Calculated properties

ordered TiW0.5Mo0.5S4 in #25, neutral S vacancy (V(S)) (next to 2 Mo and 1 Ti), 24-atom supercell by LDA → D(E) averaged from about 0.4 eV below to about 0.4 eV above EF 0.488 states/eV per atom
Au2GeSb in R-3m, neutral Au vacancy, 28-atom cell by HISS → D(E) averaged from about 0.4 eV below to about 0.4 eV above EF 0.367 states/eV per atom